DFT results

| Formula | System | Method | Remark | Result |
|---|---|---|---|---|
| In2S3(001) [I4_1/amd] covered by BaSe3(001) [P-42_1m] | - | r²SCAN+rVV10 with HSE06 band edges | - | valence-band edge of BaSe3 above that of In2S3 -0.01 eV; conduction-band edge of BaSe3 above that of In2S3 -0.09 eV |
| BaCu2S2(100) [Pnma] with a MoN(10-11) [P6_3mc] overlayer | - | r²SCAN+rVV10 with HSE06 band edges | this method failed a lab check: a barrier's change between two metals on one substrate | n-type barrier height 0.90 eV; p-type barrier height 1.13 eV |
| Pd substituting for Mo at the MoSi2(110)/Si(001) interface | 1.12×10¹⁴/cm² | r2SCAN | another sort of site lies lower; a nearly equal site gives another shift; an idealized interface; this method failed its lab check | electron Schottky barrier height 0.65 eV; hole Schottky barrier height 0.13 eV |
| MoSi2(101) [I4/mmm] on a BPO4(100) [I-4] substrate | - | r²SCAN+rVV10 | this method failed a lab check: work of separation | separation work 0.20 J/m2 |
| P42/nmc HfO2(101) on P-3m1 Ge2As2Te5(0001) | - | r²SCAN+rVV10 | - | separation work 0.35 J/m2; minimum distance across the interface d_min 3.05 Å; interface dipole potential 0.72 eV |
| YNiSb(110) [F-43m] with a CuAl(11-2) [C2/m] overlayer | - | r²SCAN+rVV10 with HSE06 band edges | this method failed a lab check: a barrier's change between two metals on one substrate | n-type barrier height 0.09 eV; p-type barrier height 0.31 eV |
| P-3m1 Ni2In3(0001) on P63/mmc WSe2(0001) | - | r²SCAN+rVV10 with HSE06 band edges | this method failed a lab check: a barrier's change between two metals on one substrate | n-type barrier height 0.47 eV; p-type barrier height 0.94 eV |
| I-42d CuInS2(110) on I-42d CuGaSe2(110) | - | r²SCAN+rVV10 with HSE06 band edges | - | valence-band edge of CuInS2 above that of CuGaSe2 -0.26 eV |
| LaTaO4(001) [P2_1/c] on a Si2N2O(100) [Cmc2_1] substrate | - | r²SCAN+rVV10 | - | minimum distance across the interface d_min 1.58 Å |
| O in place of P at the interface of In0.5Al0.5P on In0.5Ga0.5P(001) | 1.55×10¹⁴ per cm² | r2SCAN | - | bulk-to-interface segregation energy ΔE_seg (In0.5Ga0.5P bulk reference) -0.89 eV; bulk-to-interface segregation energy ΔE_seg (In0.5Al0.5P bulk reference) -0.01 eV; solute energy within In0.5Al0.5P referenced to that within In0.5Ga0.5P -0.88 eV; change in the band offsets of In0.5Al0.5P relative to In0.5Ga0.5P 0.01 eV |
| amorphous Al0.6P0.4O1.38N0.35 on GaN | - | r2SCAN | a learned potential made the glass | insulator mass density ρ 2.523 g/cc; electronic dielectric constant of the gate insulator 2.516 |
| Ni3Si contact to ZnO(0001) | - | r²SCAN with HSE06 band edges | this method failed its lab check | n-type barrier height 0.18 eV; p-type barrier height 2.32 eV |
| amorphous Zr0.7Tb0.3O1.13N0.48 on GaN | - | r²SCAN with hybrid band edges | a learned potential made the glass; this method failed a lab check: barrier for electrons; 4f levels left out | CBO (barrier for electrons) 0.927 eV |
| Fd-3m Ca2Nb2O7(110) on F-43m TiNiSn(110) | - | r²SCAN+rVV10 with HSE06 band edges | - | valence-band edge of Ca2Nb2O7 above that of TiNiSn -1.99 eV; conduction-band edge of Ca2Nb2O7 above that of TiNiSn 0.34 eV |
| amorphous SiO2/largely crystalline HfO2 with an oxide layer of 50% Cs and 50% Sc | - | r²SCAN with HSE06's opening | a learned potential made the glass | calculated slab band gap 4.598 eV |
| R-3m HgIn(11-20) on F-43m CdS(100) | - | r²SCAN+rVV10 with HSE06 band edges | this method failed a lab check: a barrier's change between two metals on one substrate | n-type barrier height 0.23 eV; p-type barrier height 1.88 eV |
| Pnna GeAsSe(001) on Pm-3m KHgF3(100) | - | r²SCAN+rVV10 | - | separation work 0.57 J/m2; minimum distance across the interface d_min 2.47 Å; interface dipole potential -0.72 eV |
| NiAl(110) contact to monolayer PbI2 | - | r²SCAN+rVV10 | - | unrelaxed separation energy per unit area 0.237 J/m2; interlayer distance 3.704 Å; WF of the contact 4.880 eV; sheet-induced vacuum level shift -0.289 eV |
| YSb contact to AlAs(110) | - | r²SCAN with HSE06 band edges | this method failed a lab check: a barrier's change between two contacts on one III–V crystal; this method failed a lab check: a barrier's change between two nitrides or other such compounds on Si or Ge | n-type barrier height 0.84 eV; p-type barrier height 1.15 eV |
| B0.9Al0.1O1.5 gate dielectric on Ge | - | r²SCAN with hybrid band edges | a learned potential made the glass; this method failed its lab check | CBO (barrier for electrons) 5.152 eV; VBO (barrier for holes) 4.262 eV |
| Im-3m Mo(110) on Fd-3m La2Hf2O7(110) | - | r²SCAN+rVV10 | this method failed a lab check: work of separation | separation work 1.09 J/m2 |
| PdCoO2(0001) [R-3m] on a RbLaO2(0001) [R-3m] substrate | - | r²SCAN+rVV10 | this method failed a lab check: work of separation | separation work 1.14 J/m2 |
| interface of Ga0.8125In0.1875N with Al0.9375In0.0625N on Al0.0625Ga0.9375N(0001) | - | HSE06 + spin-orbit coupling | - | conduction-band edge of Al0.9375In0.0625N above that of Ga0.8125In0.1875N 1.535 eV; calculated energy gap of Ga0.8125In0.1875N 2.398 eV; calculated energy gap of Al0.9375In0.0625N 4.747 eV |
| ZnSiO3(110) [C2/c] covered by BaTe(100) [Fm-3m] | - | r²SCAN+rVV10 with HSE06 band edges | - | valence-band edge of BaTe above that of ZnSiO3 2.70 eV; conduction-band edge of BaTe above that of ZnSiO3 -0.81 eV |